First-principles data

With r2SCAN+rVV10 on rescaled PBEsol geometries, we obtain for the B step (close-packed, with a triangular microfacet) on the N-ended (111) surface of TiN (Fm-3m) (unreconstructed, one layer high, from the vicinal (331) surface with terraces 6.0 Å wide, second lowest-energy edge termination in PBEsol at midway chemical potentials, whose least coordinated atom is N with 2 neighbours, with 0.33 more N atoms per period than the crystal and its terraces would have) (remark: run without spin, though a magnetic state lies lower; such dipoles came out smaller than the few measured ones) an electric dipole moment of one repeat length of step (positive for work function change ΔΦ < 0) of -0.231 D.
With ωB97M-V//ωB97X-D3(BJ), we obtain for the gas-phase dissociation Si(iBu)Cl3⁺ → SiCl3⁺ + iBu (remark: not checked against measurements) a dissociation energy D_0 of 1.80 eV.
Calculations on the point defect K_i in polar orthorhombic HfO2 (Pca21, #29) with DD-RSH-CAM (remark: the guest may have taken a host atom's site; this charge state isn't settled) yield a d_min(K–O), q = -3 of 2.30 angstrom.
With RPBE on rescaled rev-vdW-DF2 geometries, we obtain for one B atom filling a single Pt vacancy 4.0 Å beneath the Si-terminated (011) facet of PtSi (axes b < a < c, B relaxes off the site) (remark: the same calculation in rev-vdW-DF2 missed its lab check on pure metals) a substitution energy of B for Pt (B referenced to gas-phase BH3 minus 3/2 H2, Pt to solid Pt) of 1.65 eV.
With r2SCAN with semicore states, we obtain for an In atom (bonded to 6 O at 2.09 to 2.44 Å) in In-Ga-Zn oxide (amorphous, 10:1:1 metal atomic ratio) (defect-free, quenched sample 1) (remark: such values missed their lab check, which had only other elements; a learned potential made the glass) an indium-115 quadrupolar coupling C_Q of 283 MHz.
Calculations on a nearest-neighbor V_Si–V_N pair in sinoite (Si2N2O) (charge +1, spin 1, about C1 symmetry, nucleus: Si with 1 O at 1.62 Å and 3 N at 1.72 to 1.74 Å, 1.72 Å from the atom with the most spin, mean of 2 alike) with r2SCAN on HSE06 geometries yield a spin-up minus spin-down electron count in the atom's Voronoi cell of 0.002 electrons.
With r2SCAN meta-GGA, we obtain for Si_i migration in HfZrO4 (Pc, #7) (an ordered alloy, path: the lowest for long-range travel along one line, charge +4) (remark: not checked against measurements) an activation barrier for hopping of 2.11 eV.
With HSE06 on r2SCAN geometries, we obtain for an H atom (of a hydroxyl; nearest O at 0.972 and 2.21 Å; its O has Zn at 2.05 Å (which has 4 O), Zn at 2.23 Å (4 O), In at 2.29 Å (6 O), Zn at 2.44 Å (5 O)) at interstitial H (charge +1; as a hydroxyl; nearest metals Zn at 2.4 Å, Zn at 2.6 Å, Zn at 2.6 Å, In at 2.7 Å and Zn at 2.8 Å) in amorphous In-Zn-O with In:Zn = 1:2 (remark: such values missed their lab check, which had only other elements; a learned potential made the glass) a ²H QCC (C_Q) of 0.278 MHz and an electric field gradient asymmetry parameter of 0.04.